{"compound": "ordered Ga0.125Al0.875N", "space_group": "Cm", "system": "Na substitutional on Ga, alloy with ordered site occupancies", "method": "DD-RSH-CAM", "shortest Na–N separation, defect charge 0 [Å]": 2.15, "Na dopant offset from the lattice site at q = 0 [Å]": 0.06}